Calculated properties

| Crystal | Symmetry | System | Theory | Remark | Maximum zone-center phonon frequency (no LO-TO splitting) [cm^-1] |
|---|---|---|---|---|---|
| B1 Te1 | P3̄m1, No. 164 | - | LDA | without LO-TO splitting | 1012 |
| I4 Li2 Mg1 | Cmmm, No. 65 | cell parameters taken from Li₂CdI₄ | r²SCAN+D3(BJ) | without LO-TO splitting | 293 |
| As2 Cs2 Ga2 O1 | C2/m, No. 12 | under +4.5% shear between [100] and [010] | PBE0 | without LO-TO splitting | 649 |
| titanium digermanide | I4/mmm, No. 139 | cell parameters taken from WGe₂ | SevenNet-0 (machine-learned potential) | without LO-TO splitting | 186 |
| Pt1 Ta1 | Cmcm, No. 63 | - | HSE06 | without LO-TO splitting | 190 |
| orthorhombic germanium monosulfide | - | - | LDA | doubtful: it relaxed to a cell whose proportions differ from the given one's by over 8%; without LO-TO splitting | 314 |
| Cd1 Cu2 Ge1 Te4 | I4̄2m, No. 121 | external pressure of 2 GPa | vdW-DF3-opt2 | without LO-TO splitting | 228 |
| Al3 Cu1 Ni2 | Cmmm, No. 65 | - | r2SCAN | without LO-TO splitting | 350 |
| K2 Mg1 S1 Te2 Zn1 | Cm, No. 8 | cell parameters taken from K₂ZnCdSTe₂ | PBEsol | without LO-TO splitting | 369 |
| AlB4N3P2 | R3m | - | PET-OMAD-S (machine-learned potential) | without LO-TO splitting | 1100 |
| lithium tetraiodoaluminate | I4̄, No. 82 | -1.5% equibiaxial strain in (100), other strain components zero | HSE06 | without LO-TO splitting | 342 |
| Cu1 H6 Ir1 K2 | P3̄m1, No. 164 | - | PBEsol0+SOC | without LO-TO splitting | 2014 |
| FrYTe2 | P63/mmc | - | PBEsol | without LO-TO splitting | 187 |
| Cs1 In1 Te2 | I4̄m2, No. 119 | - | r2SCAN | without LO-TO splitting | 181 |
| Hf2 O9 Pb1 Sr3 | P3̄m1, No. 164 | cell parameters taken from Ba₃Hf₂PbO₉ | PBEsol | without LO-TO splitting | 789 |
| Sc2SnSe | R-3m | - | r2SCAN | doubtful: it relaxed to a cell whose proportions differ from the given one's by over 8%; without LO-TO splitting | 240 |
| Ni3Sn4 | C2/m | - | HSE06 | without LO-TO splitting | 245 |
| SnCd4Se5 | I-4 | +3% biaxial strain in the (001) plane | r2SCAN | without LO-TO splitting | 176 |
| selenium tetrafluoride | P2₁, No. 4 | external pressure of 0.5 GPa | HSE06+D3(BJ) | doubtful: it relaxed to a cell whose proportions differ from the given one's by over 8%; without LO-TO splitting | 754 |
| Ca1 Ge1 Ni1 | P4/nmm, No. 129 | - | HSE06 | without LO-TO splitting | 225 |
| ordered Ca₄Sn₀.₅Ge₀.₅P | I4/mmm, No. 139 | external pressure of 2 GPa | LDA | without LO-TO splitting | 244 |
| barium aluminate | C2, No. 5 | -1.2% strain applied along the [001] axis | r2SCAN | doubtful; without LO-TO splitting | 999 |
| ε1-copper germanide | - | (010) in-plane biaxial strain of +3% | r2SCAN | without LO-TO splitting | 212 |
| AlGaTe3 | P21/m | - | LDA | without LO-TO splitting | 298 |